TaRhTe2 in P3m1 | r2SCAN+rVV10 | formation energy per atom -0.48 eV/atom